DFT results

optB86b-vdW on r²SCAN geometries run on HfC [Fm-3m, cubic], palladium impurity atoms dissolved, chemical-potential range limited by precipitation of the pure elements or by vacancies forming spontaneously, without other compounds as competing phases (remark: not checked against measurements) finished: equilibrium interstitial diffusion activation energy Q in the Hf-rich limit, measured from its lowest-energy site = 6.48 eV, equilibrium interstitial diffusion activation energy Q in the C-rich limit, measured from its lowest-energy site = 5.78 eV
PBEsol on r²SCAN geometries run on NiSi [Pnma, orthorhombic], rhodium impurity atoms dissolved, chemical-potential range limited by precipitation of the pure elements or by vacancies forming spontaneously, without other compounds as competing phases (remark: not checked against measurements) finished: equilibrium interstitial diffusion activation energy Q in the Ni-rich limit, measured from its lowest-energy site = 3.48 eV, equilibrium interstitial diffusion activation energy Q in the Si-rich limit, measured from its lowest-energy site = 4.66 eV
DFT (r2SCAN) run on TiSi [Pnma], dissolved Li, rich limits set by the pure elements or spontaneous vacancies, ignoring other compounds (remark: not checked against measurements) finished: equilibrium interstitial diffusion activation energy Q in the Ti-rich limit, measured from its lowest-energy site = 3.85 eV, equilibrium interstitial diffusion activation energy Q in the Si-rich limit, measured from its lowest-energy site = 3.90 eV
PBEsol on r²SCAN geometries run on NbN [P-6m2, hexagonal], silver impurity atoms dissolved, chemical-potential range limited by precipitation of the pure elements or by vacancies forming spontaneously, without other compounds as competing phases (remark: not checked against measurements; a lower, disordered structure isn't counted; this route is in doubt) finished: equilibrium interstitial diffusion activation energy Q in the Nb-rich limit, measured from its lowest-energy site = 9.88 eV, equilibrium interstitial diffusion activation energy Q in the N-rich limit, measured from its lowest-energy site = 12.54 eV
RPBE on r²SCAN geometries run on Ni2Si [Pnma, orthorhombic], tungsten impurity atoms dissolved, chemical-potential range limited by precipitation of the pure elements or by vacancies forming spontaneously, without other compounds as competing phases (remark: not checked against measurements; this route is in doubt) finished: equilibrium interstitial diffusion activation energy Q in the Ni-rich limit, measured from its lowest-energy site = 4.44 eV, equilibrium interstitial diffusion activation energy Q in the Si-rich limit, measured from its lowest-energy site = 5.06 eV
optB86b-vdW on r²SCAN geometries run on HfB2 [P6/mmm, hexagonal], rhenium impurity atoms dissolved, chemical-potential range limited by precipitation of the pure elements or by vacancies forming spontaneously, without other compounds as competing phases (remark: not checked against measurements; may not be converged with the cell's size; this route is in doubt) finished: equilibrium interstitial diffusion activation energy Q in the Hf-rich limit, measured from its lowest-energy site = 10.68 eV, equilibrium interstitial diffusion activation energy Q in the B-rich limit, measured from its lowest-energy site = 13.80 eV
PBEsol on r²SCAN geometries run on ZrB2 [P6/mmm], dissolved V, rich limits set by the pure elements or spontaneous vacancies, ignoring other compounds (remark: not checked against measurements; may not be converged with the cell's size; this route is in doubt) finished: equilibrium interstitial diffusion activation energy Q in the Zr-rich limit, measured from its lowest-energy site = 9.12 eV, equilibrium interstitial diffusion activation energy Q in the B-rich limit, measured from its lowest-energy site = 12.36 eV
optB86b-vdW on r²SCAN geometries run on WN [Pm-3m, cubic], potassium impurity atoms dissolved, chemical-potential range limited by precipitation of the pure elements or by vacancies forming spontaneously, without other compounds as competing phases (remark: not checked against measurements) finished: equilibrium interstitial diffusion activation energy Q in the W-rich limit, measured from its lowest-energy site = 3.93 eV, equilibrium interstitial diffusion activation energy Q in the N-rich limit, measured from its lowest-energy site = 3.93 eV
optB86b-vdW on r²SCAN geometries run on Nb [Im-3m], dissolved Rh (remark: the same calculation in r2SCAN missed its lab check) finished: activation energy for interstitial diffusion at equilibrium, referenced to the most stable site = 3.62 eV
optB86b-vdW on r²SCAN geometries run on Ta4N5 [I4/m, tetragonal], vanadium impurity atoms dissolved, chemical-potential range limited by precipitation of the pure elements or by vacancies forming spontaneously, without other compounds as competing phases (remark: not checked against measurements) finished: equilibrium interstitial diffusion activation energy Q in the Ta-rich limit, measured from its lowest-energy site = 5.01 eV, equilibrium interstitial diffusion activation energy Q in the N-rich limit, measured from its lowest-energy site = 7.34 eV
RPBE on r²SCAN geometries run on MoSi2 [I4/mmm, tetragonal], manganese impurity atoms dissolved, chemical-potential range limited by precipitation of the pure elements or by vacancies forming spontaneously, without other compounds as competing phases (remark: not checked against measurements; may not be converged with the cell's size; this route is in doubt) finished: equilibrium interstitial diffusion activation energy Q in the Mo-rich limit, measured from its lowest-energy site = 5.46 eV, equilibrium interstitial diffusion activation energy Q in the Si-rich limit, measured from its lowest-energy site = 6.78 eV
DFT (r2SCAN) run on Nb2N [P-31m], dissolved Ge, rich limits set by the pure elements or spontaneous vacancies, ignoring other compounds (remark: not checked against measurements; a lower, disordered structure isn't counted; this route is in doubt) finished: equilibrium interstitial diffusion activation energy Q in the Nb-rich limit, measured from its lowest-energy site = 3.84 eV, equilibrium interstitial diffusion activation energy Q in the N-rich limit, measured from its lowest-energy site = 4.58 eV
RPBE on r²SCAN geometries run on IrO2 [P42/mnm, tetragonal], osmium impurity atoms dissolved, chemical-potential range limited by precipitation of the pure elements or by vacancies forming spontaneously, without other compounds as competing phases (remark: not checked against measurements; this route is in doubt) finished: equilibrium interstitial diffusion activation energy Q in the Ir-rich limit, measured from its lowest-energy site = 6.59 eV, equilibrium interstitial diffusion activation energy Q in the O-rich limit, measured from its lowest-energy site = 8.42 eV
PBEsol on r²SCAN geometries run on Ti5Si3 [P63/mcm, hexagonal], iron impurity atoms dissolved, chemical-potential range limited by precipitation of the pure elements or by vacancies forming spontaneously, without other compounds as competing phases (remark: not checked against measurements) finished: equilibrium interstitial diffusion activation energy Q in the Ti-rich limit, measured from its lowest-energy site = 1.01 eV, equilibrium interstitial diffusion activation energy Q in the Si-rich limit, measured from its lowest-energy site = 1.88 eV
RPBE on r²SCAN geometries run on ZrSi2 [Cmcm, orthorhombic], titanium impurity atoms dissolved, chemical-potential range limited by precipitation of the pure elements or by vacancies forming spontaneously, without other compounds as competing phases (remark: not checked against measurements) finished: equilibrium interstitial diffusion activation energy Q in the Zr-rich limit, measured from its lowest-energy site = 3.66 eV, equilibrium interstitial diffusion activation energy Q in the Si-rich limit, measured from its lowest-energy site = 4.78 eV
RPBE on r²SCAN geometries run on WC [P-6m2, hexagonal], rhenium impurity atoms dissolved, chemical-potential range limited by precipitation of the pure elements or by vacancies forming spontaneously, without other compounds as competing phases (remark: not checked against measurements) finished: equilibrium interstitial diffusion activation energy Q in the W-rich limit, measured from its lowest-energy site = 12.78 eV, equilibrium interstitial diffusion activation energy Q in the C-rich limit, measured from its lowest-energy site = 13.19 eV
RPBE on r²SCAN geometries run on TiC [Fm-3m, cubic], tantalum impurity atoms dissolved, chemical-potential range limited by precipitation of the pure elements or by vacancies forming spontaneously, without other compounds as competing phases (remark: not checked against measurements; this route is in doubt) finished: equilibrium interstitial diffusion activation energy Q in the Ti-rich limit, measured from its lowest-energy site = 11.97 eV, equilibrium interstitial diffusion activation energy Q in the C-rich limit, measured from its lowest-energy site = 12.47 eV
DFT (r2SCAN) run on Ti [P63/mmc, hexagonal], ruthenium impurity atoms dissolved (remark: this method missed its lab check) finished: activation energy for interstitial diffusion at equilibrium, referenced to the most stable site = 1.57 eV
optB86b-vdW on r²SCAN geometries run on HfN [Fm-3m, cubic], gallium impurity atoms dissolved, chemical-potential range limited by precipitation of the pure elements or by vacancies forming spontaneously, without other compounds as competing phases (remark: not checked against measurements; this route is in doubt) finished: equilibrium interstitial diffusion activation energy Q in the Hf-rich limit, measured from its lowest-energy site = 8.48 eV, equilibrium interstitial diffusion activation energy Q in the N-rich limit, measured from its lowest-energy site = 9.52 eV
DFT (r2SCAN) run on NbSi2 [P6222, hexagonal], beryllium impurity atoms dissolved, chemical-potential range limited by precipitation of the pure elements or by vacancies forming spontaneously, without other compounds as competing phases (remark: not checked against measurements) finished: equilibrium interstitial diffusion activation energy Q in the Nb-rich limit, measured from its lowest-energy site = 3.02 eV, equilibrium interstitial diffusion activation energy Q in the Si-rich limit, measured from its lowest-energy site = 2.22 eV
DFT (r2SCAN) run on NiSi2 [Fm-3m, cubic], tin impurity atoms dissolved, chemical-potential range limited by precipitation of the pure elements or by vacancies forming spontaneously, without other compounds as competing phases (remark: not checked against measurements) finished: equilibrium interstitial diffusion activation energy Q in the Ni-rich limit, measured from its lowest-energy site = 6.68 eV, equilibrium interstitial diffusion activation energy Q in the Si-rich limit, measured from its lowest-energy site = 6.52 eV
optB86b-vdW on r²SCAN geometries run on Ni3Si [Pm-3m], dissolved Sn, rich limits set by the pure elements or spontaneous vacancies, ignoring other compounds (remark: not checked against measurements; a lower, disordered structure isn't counted; this route is in doubt) finished: equilibrium interstitial diffusion activation energy Q in the Ni-rich limit, measured from its lowest-energy site = 6.79 eV, equilibrium interstitial diffusion activation energy Q in the Si-rich limit, measured from its lowest-energy site = 5.22 eV
RPBE on r²SCAN geometries run on TaN [P-6m2, hexagonal], manganese impurity atoms dissolved, chemical-potential range limited by precipitation of the pure elements or by vacancies forming spontaneously, without other compounds as competing phases (remark: not checked against measurements) finished: equilibrium interstitial diffusion activation energy Q in the Ta-rich limit, measured from its lowest-energy site = 8.77 eV, equilibrium interstitial diffusion activation energy Q in the N-rich limit, measured from its lowest-energy site = 10.66 eV
PBEsol on r²SCAN geometries run on Mo2C [Pbcn, orthorhombic], palladium impurity atoms dissolved, chemical-potential range limited by precipitation of the pure elements or by vacancies forming spontaneously, without other compounds as competing phases (remark: not checked against measurements) finished: equilibrium interstitial diffusion activation energy Q in the Mo-rich limit, measured from its lowest-energy site = 4.65 eV, equilibrium interstitial diffusion activation energy Q in the C-rich limit, measured from its lowest-energy site = 4.95 eV
DFT (r2SCAN) run on TiB2 [P6/mmm], dissolved V, rich limits set by the pure elements or spontaneous vacancies, ignoring other compounds (remark: not checked against measurements; may not be converged with the cell's size; this route is in doubt) finished: equilibrium interstitial diffusion activation energy Q in the Ti-rich limit, measured from its lowest-energy site = 9.64 eV, equilibrium interstitial diffusion activation energy Q in the B-rich limit, measured from its lowest-energy site = 13.01 eV
DFT (r2SCAN) run on W2C [P-31m], dissolved Ta, rich limits set by the pure elements or spontaneous vacancies, ignoring other compounds (remark: not checked against measurements) finished: equilibrium interstitial diffusion activation energy Q in the W-rich limit, measured from its lowest-energy site = 8.30 eV, equilibrium interstitial diffusion activation energy Q in the C-rich limit, measured from its lowest-energy site = 8.34 eV
DFT (r2SCAN) run on MoC [P-6m2, hexagonal], iron impurity atoms dissolved, chemical-potential range limited by precipitation of the pure elements or by vacancies forming spontaneously, without other compounds as competing phases (remark: not checked against measurements) finished: equilibrium interstitial diffusion activation energy Q in the Mo-rich limit, measured from its lowest-energy site = 5.20 eV, equilibrium interstitial diffusion activation energy Q in the C-rich limit, measured from its lowest-energy site = 5.63 eV
PBEsol on r²SCAN geometries run on RuSi [Pm-3m], dissolved Ir, rich limits set by the pure elements or spontaneous vacancies, ignoring other compounds (remark: not checked against measurements) finished: equilibrium interstitial diffusion activation energy Q in the Ru-rich limit, measured from its lowest-energy site = 8.24 eV, equilibrium interstitial diffusion activation energy Q in the Si-rich limit, measured from its lowest-energy site = 9.16 eV
PBEsol on r²SCAN geometries run on Nb4N3 [I4/mmm, tetragonal], silicon impurity atoms dissolved, chemical-potential range limited by precipitation of the pure elements or by vacancies forming spontaneously, without other compounds as competing phases (remark: not checked against measurements) finished: equilibrium interstitial diffusion activation energy Q in the Nb-rich limit, measured from its lowest-energy site = 3.77 eV, equilibrium interstitial diffusion activation energy Q in the N-rich limit, measured from its lowest-energy site = 5.67 eV
RPBE on r²SCAN geometries run on Ti2N [P42/mnm], dissolved Fe, rich limits set by the pure elements or spontaneous vacancies, ignoring other compounds (remark: not checked against measurements) finished: equilibrium interstitial diffusion activation energy Q in the Ti-rich limit, measured from its lowest-energy site = 1.62 eV, equilibrium interstitial diffusion activation energy Q in the N-rich limit, measured from its lowest-energy site = 3.30 eV
DFT (r2SCAN) run on TiSi2 [Cmcm, orthorhombic], antimony impurity atoms dissolved, chemical-potential range limited by precipitation of the pure elements or by vacancies forming spontaneously, without other compounds as competing phases (remark: not checked against measurements) finished: equilibrium interstitial diffusion activation energy Q in the Ti-rich limit, measured from its lowest-energy site = 7.74 eV, equilibrium interstitial diffusion activation energy Q in the Si-rich limit, measured from its lowest-energy site = 7.03 eV